Calculated properties

Within LAK on r2SCAN geometries, an In atom (neighbours O at 2.05, 2.09, 2.13, 2.13 and 2.22 Å; nearest metal Zn at 2.95 Å; 2.86 Å from the defect) at interstitial H (charge 0; as H on metal; nearest metals Zn at 1.7 Å, In at 1.9 Å, Ga at 2.8 Å, Zn at 2.8 Å and In at 2.9 Å) in amorphous InGaZnO4 (remark: a learned potential made the glass; the structure isn't a minimum in HSE06; this form is never the stable one in HSE06) is found to have a s-orbital spin population in the atom's PAW sphere of -0.001 electrons, an on-site p spin magnetisation within the PAW radius of -0.002 electrons and a d-projected spin population within the atomic PAW sphere of 0.000 electrons.